Relaxed structures from a DFT study of an O vacancy near the interface of SiO2 on Si(001) (model 3)

They can include metastable forms and reference structures, such as a clean host or a free molecule. Learned potentials proposed many of the starting structures, and made any amorphous part.

A reaction's end (H8O69Si133), relaxed in r2SCAN:
210
Lattice="10.8886 0 0 0 10.8886 0 0.5359 0.1607 30.0152" pbc="T T T"
O 2.819 8.189 0.149
O 8.325 2.703 0.239
Si 4.387 4.112 0.618
Si 1.661 7.101 0.604
Si 3.939 9.312 0.62
Si 1.292 1.278 0.706
Si 9.141 9.104 0.736
Si 7.249 1.565 0.765
Si 9.442 3.775 0.816
Si 7.456 7.379 0.765
Si 2.817 5.409 1.85
Si 5.58 8.205 1.943
Si 2.834 0.028 1.966
Si 5.668 2.77 2.041
Si 8.328 5.515 1.96
Si 0.09 8.206 1.964
Si 8.296 10.844 2.092
Si 0.05 2.616 2.164
Si 4.23 1.379 3.326
Si 1.49 4.079 3.322
Si 4.224 6.756 3.263
Si 1.459 9.56 3.345
Si 6.982 4.157 3.389
Si 9.716 6.784 3.375
Si 6.843 9.559 3.411
Si 9.634 1.263 3.51
Si 2.852 8.143 4.639
Si 2.856 2.727 4.693
Si 0.161 5.423 4.739
Si 5.56 5.458 4.722
Si 8.279 8.156 4.693
Si 5.532 0.031 4.769
Si 8.29 2.728 4.755
Si 0.144 10.839 4.814
Si 1.503 1.362 6.095
Si 6.918 1.38 6.114
Si 4.211 4.081 6.077
Si 9.678 4.062 6.102
Si 1.521 6.801 6.072
Si 6.929 6.81 6.087
Si 4.174 9.504 6.07
Si 9.632 9.483 6.112
Si 8.294 5.425 7.436
Si 11.017 8.129 7.441
Si 5.556 8.167 7.447
Si 2.834 10.867 7.448
Si 0.136 2.698 7.471
Si 5.56 2.732 7.46
Si 2.862 5.438 7.454
Si 8.286 10.88 7.457
Si 9.651 1.338 8.841
Si 4.199 1.353 8.792
Si 1.506 4.059 8.815
Si 6.939 4.075 8.821
Si 4.217 6.796 8.837
Si 9.665 6.767 8.802
Si 1.468 9.504 8.811
Si 6.912 9.529 8.818
Si 8.284 8.127 10.135
Si 2.867 2.7 10.182
Si 8.279 2.706 10.199
Si 5.592 5.429 10.195
Si 11.023 5.402 10.162
Si 2.83 8.16 10.186
Si 11.009 10.849 10.196
Si 5.544 10.908 10.164
Si 1.516 1.321 11.535
Si 9.668 4.064 11.545
Si 1.487 6.747 11.534
Si 9.615 9.466 11.518
Si 4.191 9.556 11.527
Si 6.873 1.37 11.563
Si 4.241 4.054 11.557
Si 6.961 6.789 11.556
Si 5.575 8.199 12.836
Si 8.198 10.808 12.835
Si 11.039 2.679 12.859
Si 2.902 5.426 12.901
Si 8.324 5.42 12.94
Si 10.942 8.051 12.865
Si 5.557 2.736 13.014
Si 2.855 10.88 12.961
Si 9.59 1.284 14.079
Si 1.443 9.386 14.147
Si 1.536 4.032 14.216
Si 4.28 6.86 14.223
Si 6.868 9.497 14.299
Si 4.208 1.346 14.409
Si 6.973 4.127 14.367
Si 9.637 6.76 14.381
Si 10.887 10.712 15.371
Si 8.362 2.626 15.56
Si 11.097 5.351 15.62
Si 2.823 8.127 15.562
Si 3.012 2.924 15.71
Si 5.783 5.751 15.671
Si 8.202 8.147 15.706
Si 5.564 10.844 15.763
O 1.063 0.836 16.106
Si 10.101 3.602 16.794
Si 4.248 4.531 16.786
Si 1.816 6.491 16.92
Si 9.428 9.698 16.891
Si 7.292 1.08 16.983
Si 3.993 9.544 16.991
Si 0.819 1.977 17.229
O 2.33 2.589 17.224
Si 6.825 7.129 17.368
O 3.068 5.528 17.459
O 8.402 10.854 17.457
H 3.044 10.496 17.636
O 5.067 3.778 17.98
H 9.734 3.967 18.174
O 10.098 8.946 18.185
O 6.867 1.909 18.325
O 1.149 7.113 18.275
O 11.202 1.208 18.555
Si 5.288 8.502 18.636
Si 6.358 3.349 18.851
O 7.568 4.433 18.854
O 9.592 6.409 18.908
Si 10.665 7.634 18.957
H 3.754 5.744 19.126
Si 8.014 5.992 19.117
O 6.011 9.906 19.217
O 4.431 5.761 19.83
Si 10.94 1.276 20.143
H 4.295 4.943 20.331
O 5.843 3.177 20.362
O 9.355 1.266 20.528
O 11.037 8.128 20.455
O 0.734 2.649 20.635
O 4.636 0.838 20.732
O 7.814 6.26 20.717
Si 5.656 10.464 20.706
O 0.692 10.799 20.753
Si 4.631 7.695 20.893
O 3.311 3.092 20.981
Si 4.735 2.371 21.218
O 1.654 5.063 21.333
O 7.022 0.134 21.354
O 3.085 7.393 21.385
Si 10.898 9.46 21.371
Si 1.814 3.442 21.528
O 4.946 9.236 21.477
Si 8.591 0.309 21.607
O 9.307 9.745 21.553
O 5.604 6.809 21.869
Si 7.039 6.15 22.142
Si 2.401 6.199 22.235
O 6.94 4.599 22.635
O 5.22 2.533 22.751
O 0.697 9.227 22.802
O 1.55 2.931 23.03
O 8.775 0.957 23.07
O 3.532 5.355 23.051
O 7.766 6.975 23.338
O 1.41 6.784 23.36
Si 6.196 3.522 23.595
H 1.956 3.371 23.786
Si 0.683 8.097 23.95
O 10.073 7.686 24.315
O 7.22 2.589 24.426
Si 8.093 1.225 24.502
Si 3.91 5.166 24.605
O 5.298 4.351 24.659
Si 8.6 7.216 24.702
O 7.175 10.829 24.919
O 2.699 4.274 25.242
O 4.051 6.595 25.326
O 1.402 8.659 25.264
O 9.31 1.449 25.542
O 8.684 5.814 25.529
O 7.972 8.389 25.64
O 5.448 8.838 25.722
Si 6.892 9.569 25.909
H 2.858 10.63 25.899
O 0.757 2.713 26.136
Si 4.553 7.672 26.424
Si 2.166 9.457 26.442
Si 10.164 2.249 26.647
Si 2.038 3.602 26.563
O 9.362 3.621 26.999
Si 8.971 5.199 27
O 3.261 8.41 27.067
O 3.149 2.658 27.255
O 5.337 4.152 27.411
O 6.939 10.186 27.416
O 5.414 6.838 27.528
O 1.644 4.796 27.57
O 1.098 9.958 27.556
O 5.367 1.441 27.734
O 10.197 6.042 27.678
O 10.38 1.205 27.877
O 7.624 5.377 27.868
Si 4.579 2.83 27.984
Si 6.035 5.453 28.105
Si 6.153 0.228 28.483
Si 0.587 5.531 28.543
Si 11.027 10.769 28.573
O 9.909 9.75 29.174
O 1.383 6.724 29.288
H 7.698 7.311 29.348
O 5.104 10.182 29.295
O 7.213 0.927 29.476
O 4.393 3.128 29.569
O 10.912 4.446 29.593
H 2.35 2.363 29.711
O 5.751 5.365 29.707
O 0.954 0.322 29.895

A reaction's end (H8O69Si133), relaxed in r2SCAN:
210
Lattice="10.8886 0 0 0 10.8886 0 0.5359 0.1607 30.0152" pbc="T T T"
O 8.327 2.687 0.234
O 2.817 8.177 0.159
Si 4.412 4.072 0.646
Si 1.673 7.076 0.61
Si 3.936 9.3 0.626
Si 1.286 1.265 0.703
Si 9.15 9.07 0.738
Si 7.26 1.542 0.766
Si 9.444 3.743 0.843
Si 7.453 7.358 0.752
Si 2.825 5.385 1.845
Si 5.581 8.193 1.932
Si 2.833 0.026 1.96
Si 8.327 5.503 1.952
Si 0.098 8.187 1.962
Si 5.69 2.749 2.061
Si 8.309 10.824 2.084
Si 0.04 2.579 2.182
Si 4.222 1.381 3.32
Si 1.48 4.072 3.309
Si 4.218 6.753 3.251
Si 1.451 9.563 3.333
Si 6.985 4.16 3.39
Si 9.707 6.782 3.365
Si 6.837 9.559 3.393
Si 9.619 1.247 3.522
Si 2.846 8.151 4.617
Si 5.528 0.039 4.746
Si 2.851 2.737 4.681
Si 8.287 2.736 4.749
Si 0.156 5.427 4.719
Si 5.554 5.468 4.71
Si 8.273 8.165 4.676
Si 0.141 10.838 4.811
Si 1.506 6.82 6.044
Si 4.161 9.526 6.037
Si 1.491 1.382 6.076
Si 6.9 1.4 6.092
Si 4.197 4.103 6.061
Si 9.67 4.082 6.082
Si 6.916 6.832 6.066
Si 9.616 9.497 6.099
Si 11.015 2.729 7.445
Si 5.548 2.758 7.435
Si 2.847 5.472 7.426
Si 8.285 5.453 7.405
Si 11.005 8.149 7.418
Si 5.541 8.204 7.409
Si 2.828 10.894 7.417
Si 8.27 10.911 7.431
Si 4.178 1.391 8.759
Si 9.63 1.383 8.803
Si 1.482 4.105 8.783
Si 6.923 4.116 8.784
Si 9.644 6.8 8.773
Si 4.194 6.853 8.792
Si 1.454 9.541 8.771
Si 6.884 9.572 8.781
Si 5.519 0.065 10.131
Si 2.85 2.755 10.135
Si 10.999 5.446 10.137
Si 5.576 5.499 10.128
Si 8.259 8.177 10.085
Si 10.998 10.9 10.138
Si 8.266 2.759 10.164
Si 2.81 8.209 10.155
Si 9.595 9.528 11.442
Si 1.486 1.386 11.476
Si 6.843 1.435 11.511
Si 9.643 4.119 11.527
Si 4.212 4.151 11.475
Si 1.455 6.808 11.5
Si 6.933 6.848 11.503
Si 4.156 9.618 11.499
Si 11.028 2.732 12.827
Si 10.898 8.126 12.805
Si 5.545 8.249 12.787
Si 8.195 10.877 12.754
Si 2.813 0.081 12.912
Si 5.536 2.863 12.911
Si 2.871 5.484 12.856
Si 8.292 5.498 12.899
Si 9.563 1.344 14.03
Si 1.369 9.483 14.082
Si 1.52 4.09 14.19
Si 4.236 6.919 14.175
Si 6.876 9.562 14.193
Si 4.165 1.528 14.278
Si 6.935 4.21 14.317
Si 9.605 6.842 14.334
Si 10.823 10.782 15.366
Si 5.61 0.175 15.489
Si 8.37 2.737 15.487
Si 2.765 8.232 15.456
Si 11.076 5.432 15.557
Si 5.71 5.789 15.641
Si 2.992 3.023 15.731
Si 8.169 8.224 15.666
O 0.978 0.94 16.079
Si 3.967 9.871 16.577
Si 10.074 3.706 16.779
Si 7.241 1.231 16.867
Si 4.16 4.665 16.858
Si 1.751 6.623 16.862
Si 9.335 9.796 16.897
Si 0.771 2.045 17.244
O 2.29 2.638 17.221
Si 6.754 7.194 17.286
H 3.067 10.776 17.341
O 2.99 5.695 17.443
O 8.292 10.971 17.404
O 6.691 2.083 18.14
H 9.604 4.113 18.117
Si 5.168 8.752 18.114
O 4.908 4.05 18.172
O 0.955 7.214 18.152
O 9.924 9.052 18.242
O 11.196 1.233 18.565
Si 6.22 3.437 18.891
O 9.408 6.505 18.943
Si 10.517 7.698 18.931
H 4.091 8.082 18.878
O 7.434 4.521 18.955
O 5.868 9.902 19.083
Si 7.831 6.094 19.198
H 4.285 6.203 19.501
O 5.01 6.366 20.113
Si 10.912 1.181 20.152
O 5.786 3.008 20.37
O 11.008 8.085 20.422
O 9.318 1.085 20.484
Si 5.639 10.272 20.642
O 0.702 10.711 20.742
O 0.644 2.535 20.754
O 7.649 6.363 20.808
O 4.663 0.649 20.908
O 3.243 2.825 21.107
Si 4.723 2.228 21.294
O 5 8.934 21.293
O 7.058 10.694 21.263
Si 4.684 7.351 21.384
Si 10.947 9.371 21.401
O 1.616 4.885 21.466
Si 8.576 0.16 21.603
Si 1.776 3.256 21.643
O 3.096 7.191 21.678
O 9.383 9.653 21.716
Si 7.143 6.099 22.333
Si 2.331 5.975 22.426
O 5.675 6.769 22.523
O 7.082 4.513 22.705
O 5.282 2.479 22.797
O 0.824 9.054 22.773
O 8.647 0.934 23.011
O 1.495 2.765 23.153
O 3.487 5.132 23.18
O 8.1 6.89 23.366
O 1.332 6.6 23.526
Si 6.266 3.457 23.641
H 1.99 3.149 23.885
Si 0.788 8.043 24.027
Si 8.1 1.146 24.507
O 7.234 2.511 24.523
O 10.202 7.812 24.596
O 5.402 4.322 24.704
Si 3.967 5.043 24.712
Si 8.747 7.186 24.811
O 7.218 10.729 24.937
O 1.665 8.691 25.198
O 2.812 4.108 25.367
O 4.047 6.5 25.391
O 9.374 1.364 25.482
O 8.804 5.755 25.579
O 7.965 8.287 25.713
O 5.457 8.767 25.726
Si 6.904 9.487 25.94
H 3.003 10.637 26.083
O 0.792 2.618 26.167
Si 4.583 7.598 26.456
Si 2.277 9.432 26.496
Si 10.187 2.156 26.628
Si 2.059 3.491 26.652
O 9.392 3.523 27.003
Si 9.005 5.1 27.041
O 3.318 8.345 27.142
O 3.12 2.534 27.4
O 5.274 4.109 27.44
O 6.942 10.122 27.439
O 5.474 6.782 27.544
O 1.111 9.87 27.537
O 1.647 4.723 27.603
O 5.408 1.406 27.73
O 10.194 5.955 27.763
O 10.367 1.106 27.853
O 7.626 5.247 27.862
Si 4.584 2.76 28.038
Si 6.046 5.379 28.118
Si 6.169 0.187 28.492
Si 0.612 5.469 28.589
Si 11.054 10.7 28.557
O 9.942 9.69 29.176
O 1.406 6.685 29.294
H 7.698 7.286 29.333
O 5.095 10.168 29.299
O 7.227 0.886 29.487
O 4.449 3.045 29.628
O 10.971 4.389 29.657
O 5.774 5.311 29.721
H 2.332 2.399 29.751
O 0.999 0.299 29.851

A reaction's end (H8O69Si133), relaxed in HSE06:
210
Lattice="10.8886 0 0 0 10.8886 0 0.5359 0.1607 30.0152" pbc="T T T"
O 2.828 8.184 0.18
O 8.324 2.707 0.274
Si 4.4 4.121 0.63
Si 1.672 7.095 0.628
Si 3.945 9.307 0.648
Si 1.3 1.272 0.727
Si 7.251 1.565 0.788
Si 9.443 3.774 0.845
Si 7.471 7.38 0.802
Si 9.156 9.109 0.761
Si 2.833 5.412 1.872
Si 2.832 0.016 1.992
Si 8.334 5.513 1.992
Si 0.098 8.201 1.985
Si 5.588 8.204 1.967
Si 5.668 2.769 2.057
Si 8.301 10.844 2.112
Si 0.056 2.61 2.181
Si 4.231 1.376 3.34
Si 1.498 4.077 3.334
Si 4.232 6.757 3.285
Si 6.982 4.154 3.408
Si 9.724 6.783 3.395
Si 1.461 9.553 3.369
Si 6.849 9.56 3.427
Si 9.639 1.262 3.528
Si 2.859 2.725 4.705
Si 5.564 5.457 4.738
Si 2.858 8.139 4.656
Si 8.284 8.156 4.704
Si 5.535 0.032 4.779
Si 8.293 2.727 4.766
Si 0.17 5.42 4.75
Si 0.147 10.837 4.828
Si 1.506 1.362 6.103
Si 6.92 1.379 6.122
Si 4.213 4.08 6.086
Si 9.683 4.061 6.108
Si 1.526 6.797 6.082
Si 6.934 6.809 6.097
Si 4.179 9.504 6.078
Si 9.634 9.482 6.121
Si 8.299 5.424 7.438
Si 11.02 8.127 7.443
Si 0.138 2.697 7.475
Si 5.562 2.731 7.463
Si 2.865 5.436 7.46
Si 5.559 8.167 7.452
Si 2.838 10.867 7.452
Si 8.287 10.88 7.461
Si 9.652 1.338 8.84
Si 4.202 1.353 8.791
Si 1.507 4.059 8.815
Si 6.941 4.075 8.819
Si 4.219 6.796 8.837
Si 9.668 6.766 8.8
Si 1.469 9.503 8.808
Si 6.914 9.529 8.818
Si 8.286 8.127 10.128
Si 2.869 2.699 10.175
Si 8.279 2.705 10.195
Si 5.594 5.429 10.187
Si 11.024 5.404 10.158
Si 2.83 8.159 10.181
Si 11.01 10.848 10.188
Si 5.546 10.909 10.16
Si 1.517 1.32 11.522
Si 4.242 4.054 11.544
Si 9.667 4.066 11.534
Si 1.487 6.749 11.529
Si 6.961 6.789 11.544
Si 9.617 9.466 11.508
Si 4.19 9.558 11.517
Si 6.873 1.37 11.558
Si 11.04 2.679 12.837
Si 5.573 8.198 12.818
Si 8.2 10.805 12.823
Si 2.905 5.426 12.886
Si 8.322 5.421 12.923
Si 10.942 8.055 12.855
Si 2.854 10.881 12.947
Si 5.554 2.737 13.002
Si 9.595 1.286 14.056
Si 1.445 9.392 14.135
Si 1.534 4.03 14.191
Si 4.28 6.861 14.205
Si 6.967 4.132 14.345
Si 6.863 9.493 14.279
Si 4.204 1.345 14.393
Si 9.63 6.763 14.361
Si 10.88 10.713 15.355
Si 8.36 2.628 15.522
Si 2.827 8.128 15.543
Si 11.096 5.352 15.583
Si 3.001 2.922 15.691
Si 5.778 5.752 15.652
Si 8.184 8.136 15.688
Si 5.561 10.84 15.738
O 1.04 0.818 16.128
Si 10.093 3.609 16.751
Si 4.237 4.534 16.761
Si 7.288 1.085 16.945
Si 1.81 6.49 16.889
Si 9.409 9.692 16.857
Si 4.001 9.54 16.974
Si 0.804 1.987 17.219
O 2.315 2.593 17.197
O 3.061 5.532 17.43
Si 6.817 7.121 17.359
O 8.393 10.857 17.415
H 3.051 10.493 17.61
O 5.067 3.792 17.952
H 9.71 3.996 18.12
O 10.083 8.939 18.143
O 1.128 7.112 18.234
O 6.86 1.922 18.278
O 11.185 1.267 18.567
Si 5.281 8.497 18.628
Si 6.348 3.349 18.826
O 7.558 4.431 18.851
O 9.581 6.416 18.898
Si 10.654 7.639 18.925
H 3.746 5.759 19.097
Si 8.011 5.986 19.114
O 5.999 9.896 19.212
O 4.41 5.77 19.807
Si 10.929 1.295 20.154
O 5.817 3.162 20.328
H 4.284 4.944 20.29
O 11.038 8.147 20.412
O 9.348 1.272 20.546
O 4.635 0.824 20.734
O 0.718 2.654 20.676
O 7.824 6.247 20.715
Si 5.652 10.449 20.703
O 0.686 10.809 20.731
Si 4.628 7.685 20.883
O 3.299 3.072 20.992
Si 4.728 2.359 21.206
Si 10.899 9.467 21.342
O 7.022 11 21.345
O 1.657 5.053 21.366
O 3.09 7.379 21.388
O 4.942 9.222 21.47
O 9.312 9.742 21.534
Si 8.586 0.298 21.608
Si 1.813 3.434 21.556
O 5.614 6.803 21.845
Si 7.045 6.146 22.138
Si 2.403 6.2 22.252
O 6.932 4.599 22.633
O 5.231 2.527 22.731
O 0.701 9.227 22.769
O 8.761 0.923 23.079
O 1.565 2.921 23.058
O 3.529 5.365 23.075
O 7.766 6.963 23.341
O 1.408 6.8 23.363
Si 6.192 3.514 23.584
H 1.961 3.369 23.811
Si 0.678 8.117 23.933
O 10.066 7.716 24.295
O 7.219 2.583 24.409
Si 8.091 1.223 24.506
Si 3.914 5.159 24.621
O 5.288 4.323 24.654
Si 8.604 7.228 24.698
O 7.173 10.84 24.953
O 1.392 8.693 25.243
O 2.698 4.282 25.266
O 4.08 6.582 25.339
O 9.314 1.47 25.532
O 8.717 5.838 25.538
O 7.967 8.398 25.632
O 5.451 8.837 25.752
Si 6.891 9.573 25.93
H 2.862 10.636 25.912
O 0.764 2.712 26.158
Si 4.552 7.668 26.439
Si 2.158 9.462 26.436
Si 10.165 2.254 26.648
Si 2.041 3.603 26.584
O 9.369 3.63 26.997
Si 8.983 5.21 27.005
O 3.243 8.4 27.05
O 3.16 2.668 27.272
O 5.356 4.147 27.427
O 6.933 10.185 27.439
O 1.639 4.786 27.596
O 5.399 6.834 27.552
O 1.089 9.956 27.551
O 10.204 6.039 27.704
O 5.364 1.441 27.771
O 10.367 1.195 27.866
O 7.627 5.396 27.857
Si 4.587 2.837 28.003
Si 6.043 5.455 28.116
Si 6.155 0.228 28.51
Si 0.589 5.525 28.571
Si 11.029 10.773 28.572
O 9.927 9.755 29.202
O 1.394 6.708 29.319
O 5.115 10.184 29.331
H 7.719 7.299 29.387
O 7.215 0.928 29.5
O 4.392 3.15 29.581
O 10.908 4.451 29.625
O 5.774 5.361 29.718
H 2.396 2.368 29.766
O 0.971 0.346 29.875

A reaction's end (H8O69Si133), relaxed in HSE06:
210
Lattice="10.8886 0 0 0 10.8886 0 0.5359 0.1607 30.0152" pbc="T T T"
O 2.828 8.17 0.19
O 8.325 2.691 0.272
Si 1.684 7.071 0.636
Si 1.294 1.258 0.721
Si 4.422 4.079 0.661
Si 3.944 9.294 0.655
Si 7.263 1.541 0.792
Si 7.467 7.36 0.791
Si 9.165 9.074 0.764
Si 9.444 3.743 0.875
Si 2.841 5.389 1.87
Si 2.831 0.015 1.983
Si 8.331 5.502 1.986
Si 0.106 8.182 1.985
Si 5.589 8.192 1.96
Si 5.69 2.747 2.078
Si 8.315 10.824 2.106
Si 0.049 2.575 2.199
Si 4.223 1.378 3.335
Si 1.489 4.07 3.323
Si 4.227 6.753 3.275
Si 6.984 4.158 3.41
Si 9.715 6.781 3.387
Si 1.455 9.558 3.356
Si 6.844 9.56 3.412
Si 9.625 1.247 3.54
Si 2.852 8.148 4.634
Si 2.855 2.735 4.694
Si 0.166 5.425 4.732
Si 5.559 5.466 4.728
Si 8.278 8.165 4.689
Si 5.532 0.041 4.758
Si 8.291 2.735 4.761
Si 0.144 10.836 4.826
Si 4.166 9.527 6.046
Si 1.495 1.382 6.085
Si 6.904 1.399 6.101
Si 4.199 4.101 6.071
Si 9.675 4.081 6.088
Si 1.512 6.818 6.055
Si 6.921 6.832 6.076
Si 9.619 9.496 6.109
Si 11.018 2.729 7.449
Si 5.552 2.758 7.439
Si 2.851 5.471 7.433
Si 8.291 5.452 7.409
Si 11.009 8.148 7.421
Si 5.545 8.205 7.414
Si 2.832 10.894 7.421
Si 8.273 10.911 7.435
Si 4.182 1.391 8.759
Si 9.632 1.383 8.803
Si 1.484 4.105 8.784
Si 6.927 4.116 8.783
Si 9.648 6.8 8.773
Si 4.197 6.854 8.793
Si 1.457 9.54 8.769
Si 6.887 9.572 8.783
Si 5.523 0.066 10.128
Si 2.853 2.755 10.129
Si 11.002 5.448 10.134
Si 5.58 5.499 10.121
Si 8.263 8.177 10.079
Si 11.002 10.9 10.131
Si 8.268 2.758 10.161
Si 2.811 8.209 10.151
Si 9.599 9.528 11.431
Si 1.49 1.385 11.464
Si 6.845 1.435 11.507
Si 9.643 4.121 11.515
Si 4.215 4.152 11.462
Si 1.457 6.809 11.495
Si 6.934 6.85 11.492
Si 4.156 9.619 11.489
Si 8.2 10.874 12.741
Si 11.029 2.733 12.806
Si 2.876 5.484 12.841
Si 10.9 8.13 12.795
Si 5.544 8.25 12.77
Si 2.814 0.081 12.899
Si 5.535 2.865 12.898
Si 8.292 5.5 12.883
Si 9.569 1.346 14.01
Si 1.373 9.489 14.072
Si 1.519 4.089 14.166
Si 4.237 6.921 14.158
Si 6.875 9.56 14.173
Si 4.163 1.529 14.261
Si 6.933 4.213 14.296
Si 9.6 6.845 14.314
Si 10.816 10.782 15.35
Si 2.771 8.235 15.439
Si 5.613 0.177 15.461
Si 8.372 2.74 15.454
Si 11.078 5.436 15.521
Si 5.708 5.789 15.62
Si 8.152 8.213 15.647
Si 2.981 3.02 15.71
O 0.955 0.919 16.104
Si 3.98 9.872 16.557
Si 10.072 3.716 16.739
Si 7.244 1.236 16.834
Si 4.152 4.665 16.829
Si 1.747 6.622 16.833
Si 9.319 9.788 16.861
Si 0.758 2.055 17.235
O 2.278 2.638 17.194
Si 6.746 7.186 17.276
H 3.075 10.782 17.305
O 2.984 5.693 17.407
O 8.287 10.971 17.365
O 6.692 2.093 18.102
O 4.912 4.055 18.137
H 9.589 4.141 18.065
O 0.939 7.202 18.117
Si 5.163 8.749 18.104
O 9.918 9.041 18.196
O 11.178 1.292 18.579
Si 6.214 3.436 18.862
O 7.427 4.519 18.946
O 9.397 6.513 18.937
Si 10.51 7.7 18.901
H 4.068 8.088 18.851
O 5.863 9.881 19.087
Si 7.827 6.088 19.194
H 4.296 6.239 19.489
O 5.024 6.409 20.091
Si 10.898 1.204 20.162
O 5.761 3.001 20.332
O 11.016 8.105 20.379
O 9.308 1.102 20.502
Si 5.632 10.27 20.638
O 0.689 10.726 20.724
O 0.63 2.543 20.789
O 7.657 6.345 20.807
O 4.656 0.647 20.888
O 3.231 2.818 21.109
Si 4.713 2.223 21.272
O 4.987 8.945 21.303
O 7.05 10.698 21.257
Si 4.687 7.361 21.38
Si 10.94 9.379 21.368
O 1.613 4.881 21.494
Si 8.569 0.153 21.6
Si 1.774 3.255 21.665
O 3.105 7.176 21.669
O 9.374 9.646 21.671
Si 7.145 6.094 22.331
Si 2.333 5.98 22.437
O 5.682 6.773 22.508
O 7.067 4.512 22.708
O 0.808 9.062 22.744
O 5.286 2.473 22.767
O 8.65 0.885 23.026
O 1.512 2.758 23.174
O 3.481 5.142 23.2
O 8.093 6.875 23.376
O 1.338 6.627 23.523
Si 6.256 3.443 23.628
H 1.99 3.158 23.905
Si 0.779 8.068 24.009
Si 8.102 1.138 24.512
O 7.23 2.496 24.494
O 10.195 7.828 24.573
O 5.381 4.28 24.701
Si 3.966 5.035 24.725
Si 8.75 7.193 24.812
O 7.218 10.736 24.972
O 1.645 8.732 25.177
O 2.797 4.126 25.388
O 4.082 6.488 25.4
O 9.374 1.385 25.48
O 8.832 5.773 25.593
O 7.968 8.294 25.712
O 5.464 8.764 25.761
Si 6.908 9.489 25.965
H 3.005 10.639 26.095
O 0.795 2.619 26.195
Si 4.583 7.592 26.47
Si 2.266 9.436 26.489
Si 10.184 2.16 26.635
Si 2.061 3.494 26.674
O 9.394 3.531 27.009
Si 9.017 5.11 27.051
O 3.297 8.331 27.119
O 3.137 2.545 27.407
O 5.303 4.101 27.458
O 1.106 9.871 27.537
O 6.941 10.121 27.464
O 1.648 4.709 27.64
O 5.457 6.776 27.571
O 10.355 1.095 27.847
O 5.407 1.403 27.77
O 10.206 5.95 27.784
O 7.634 5.272 27.86
Si 4.595 2.766 28.058
Si 6.056 5.381 28.133
Si 6.175 0.185 28.522
Si 0.616 5.463 28.62
Si 11.056 10.701 28.561
O 9.959 9.692 29.205
O 1.417 6.671 29.328
O 5.111 10.165 29.336
H 7.715 7.278 29.375
O 7.231 0.886 29.514
O 4.443 3.067 29.641
O 10.963 4.397 29.691
O 5.796 5.306 29.736
O 1.009 0.319 29.84
H 2.372 2.395 29.792
